First-principles data

titanium disilicide (TiSi₂) (Cmcm), Cᵢ by DFT-PBEsol (remark: not checked against measurements) => formation energy above that of the most favorable C site, at the Si-rich extreme where the formation energy of a native defect falls to zero 0.54 eV